Relaxed structures from a DFT study of Si on Al's site next to Si on Al's site in AlAs (F-43m)

They can include metastable forms, forms that only their symmetry keeps from distorting, and reference structures, such as a clean host or a free molecule. Many lattices were held, and may come from another functional. Learned potentials proposed many of the starting structures, and made any amorphous part.

A supercell with the defect (106 Al, 108 As and 2 Si atoms), relaxed in r2SCAN:
216
Lattice="0 0 17.0359 0 17.0361 0 -17.0361 0 0" pbc="T T T"
Al -11.376 0.002 0.002
Al -8.524 2.837 0.001
Al -2.81 2.803 0.038
Al -17.005 5.665 0.002
Al -11.357 5.678 0.001
Al -5.668 5.663 -0.001
Al -8.518 8.513 0
Al -2.838 8.514 0
Al -5.684 11.352 0.002
Al -14.198 14.205 0.03
Al -8.523 14.197 -0.001
Al -14.26 2.82 0.1
As -15.794 1.386 1.384
As -9.944 1.418 1.419
As -4.277 1.416 1.415
As -12.77 4.26 1.425
As -7.1 4.258 1.418
As -15.614 7.104 1.42
As -9.936 7.097 1.421
As -4.24 7.077 1.421
As -12.776 9.938 1.42
As -7.101 9.929 1.42
As -1.422 9.933 1.422
As -15.619 12.761 1.413
As -9.952 12.789 1.422
As -4.261 12.776 1.398
As -7.105 15.615 1.424
As -1.411 15.612 1.426
As -12.816 15.662 1.441
As -1.356 4.217 1.486
Al -8.523 0.001 2.837
Al -2.81 0.038 2.804
Al -14.261 0.1 2.819
Si -16.948 2.823 2.822
Al -11.353 2.845 2.846
Al -5.687 2.84 2.84
Al -14.189 5.678 2.82
Al -8.515 5.68 2.84
Al -11.36 8.514 2.839
Al -5.669 8.512 2.837
Al 0.002 8.524 2.839
Al -14.194 11.357 2.839
Al -8.519 11.365 2.836
Al -2.847 11.367 2.825
Al -17.004 14.2 2.835
Al -11.379 14.221 2.837
Al -5.659 14.2 2.824
Al -2.826 5.673 2.87
As -1.354 1.485 4.217
As -15.646 4.247 4.248
As -1.417 12.786 4.24
As -15.595 15.629 4.246
As -4.223 15.64 4.235
As -12.77 1.423 4.26
As -7.099 1.419 4.257
As -9.932 4.262 4.262
As -4.268 4.261 4.26
As -12.786 7.09 4.263
As -7.096 7.1 4.258
As -1.42 7.112 4.266
As -15.615 9.939 4.258
As -9.939 9.939 4.256
As -4.257 9.943 4.254
As -12.777 12.779 4.257
As -7.089 12.787 4.251
As -9.94 15.619 4.258
Al -17.004 0.001 5.665
Al -11.356 0.001 5.679
Al -5.667 -0.001 5.663
Al -14.189 2.819 5.678
Al -8.515 2.84 5.681
Al -2.825 2.87 5.672
Al -11.353 5.679 5.679
Al -5.684 5.685 5.685
Al -0.025 5.687 5.687
Al -14.196 8.522 5.679
Al -8.518 8.521 5.678
Al -2.847 8.528 5.683
Al -11.356 11.36 5.677
Al -5.68 11.36 5.671
Al -0.003 11.364 5.67
Al -14.192 14.202 5.675
Al -8.516 14.198 5.672
Al -2.831 14.202 5.665
As -15.613 1.42 7.105
As -9.936 1.421 7.098
As -4.239 1.421 7.077
As -12.786 4.263 7.089
As -7.096 4.258 7.1
As -1.42 4.266 7.112
As -15.615 7.09 7.09
As -9.936 7.1 7.1
As -4.259 7.1 7.101
As -12.776 9.94 7.098
As -7.099 9.939 7.096
As -1.417 9.938 7.094
As -15.616 12.78 7.09
As -9.936 12.78 7.096
As -4.256 12.781 7.084
As -12.773 15.616 7.097
As -7.094 15.622 7.087
As -1.416 15.635 7.079
Al -8.517 0 8.514
Al -2.837 0 8.514
Al -17.034 2.839 8.525
Al -11.36 2.838 8.515
Al -5.669 2.836 8.512
Al -14.196 5.679 8.522
Al -8.517 5.677 8.521
Al -2.847 5.681 8.529
Al -11.357 8.519 8.519
Al -5.682 8.52 8.52
Al -0.002 8.511 8.512
Al -14.199 11.36 8.517
Al -8.518 11.358 8.517
Al -2.841 11.357 8.51
Al -11.358 14.195 8.52
Al -5.681 14.196 8.508
Al 0.001 14.202 8.507
Al -14.189 17.03 8.521
As -12.776 1.42 9.938
As -7.099 1.42 9.93
As -1.422 1.422 9.932
As -15.615 4.259 9.94
As -9.939 4.256 9.939
As -4.257 4.252 9.944
As -12.776 7.098 9.94
As -7.099 7.096 9.94
As -1.417 7.094 9.938
As -15.617 9.929 9.928
As -9.937 9.937 9.937
As -4.259 9.937 9.937
As -12.78 12.779 9.941
As -7.098 12.777 9.935
As -1.419 12.772 9.922
As -15.612 15.613 9.93
As -9.94 15.619 9.935
As -4.268 15.618 9.925
Al -2.843 14.191 11.336
Al -0.004 17.027 11.339
Al -5.682 0.002 11.354
Al -14.194 2.839 11.357
Al -8.519 2.834 11.365
Al -2.847 2.823 11.369
Al -11.356 5.676 11.36
Al -5.68 5.67 11.36
Al -0.003 5.669 11.365
Al -14.199 8.517 11.36
Al -8.518 8.517 11.358
Al -2.842 8.51 11.357
Al -17.034 11.35 11.35
Al -11.362 11.356 11.357
Al -5.678 11.358 11.358
Al -14.21 14.187 11.367
Al -8.524 14.194 11.355
Al -11.363 17.032 11.364
As -1.422 15.61 12.735
As -15.619 1.414 12.762
As -9.952 1.422 12.789
As -4.256 1.394 12.779
As -1.417 4.24 12.787
As -12.777 4.257 12.779
As -7.088 4.25 12.787
As -15.616 7.09 12.78
As -9.936 7.096 12.779
As -4.256 7.084 12.781
As -12.78 9.941 12.779
As -7.098 9.936 12.776
As -1.419 9.923 12.771
As -15.64 12.775 12.775
As -9.947 12.778 12.778
As -4.258 12.777 12.776
As -12.793 15.619 12.787
As -7.108 15.616 12.768
Al -14.196 0.03 14.206
Al -8.524 -0.001 14.197
Al -17.003 2.835 14.202
Al -11.379 2.837 14.221
Al -5.658 2.821 14.199
Al -14.192 5.676 14.202
Al -8.516 5.671 14.198
Al -2.831 5.665 14.203
Al -11.358 8.519 14.195
Al -5.68 8.508 14.195
Al 0 8.507 14.202
Al -2.843 11.337 14.191
Al -14.21 11.367 14.187
Al -8.524 11.354 14.194
Al -11.365 14.201 14.201
Al -5.696 14.191 14.191
Al -0.036 14.216 14.215
Al -2.817 16.995 14.215
As -7.105 1.423 15.615
As -1.404 1.427 15.616
As -15.594 4.248 15.628
As -4.224 4.234 15.638
As -9.941 4.259 15.618
As -12.773 7.098 15.616
As -7.094 7.088 15.621
As -1.416 7.08 15.634
As -15.613 9.93 15.613
As -9.94 9.936 15.619
As -4.268 9.926 15.617
As -1.425 12.738 15.609
As -12.793 12.787 15.618
As -7.108 12.768 15.616
As -15.593 15.617 15.615
As -9.946 15.621 15.621
As -4.295 15.609 15.611
As -12.815 1.442 15.661
Si -0.801 16.219 16.22
Al -14.19 8.52 17.031
Al -0.006 11.34 17.027
Al -11.363 11.364 17.032
Al -2.824 14.208 17
Al -5.699 17.024 17.024
